{"formula": "amorphous CaO on a GaN substrate", "xc": "dielectric-dependent PBE0", "remark": "a learned potential made the glass", "calculated band gap of the dielectric [eV]": 4.768}
{"formula": "amorphous Be0.9Ti0.1O1.1 on a Si substrate", "xc": "dielectric-dependent PBE0", "remark": "a learned potential made the glass; this method failed its lab check", "calculated band gap of the dielectric [eV]": 6.678}